First-principles data

Formula & Case & Method & Remark & Transition level ε(+3/+2) measured from the VBM [eV] & Transition level ε(+3/+2) measured down from the CBM [eV] \\
\hline
a-La$_{20}$Al$_{20}$O$_{60}$ (at.%) & silver interstitial (Ag$_{\mathrm{i}}$), site-averaged & hybrid DFT (HSE06) & this method failed its lab check; a learned potential made the glass & 1.11 & 4.16 \\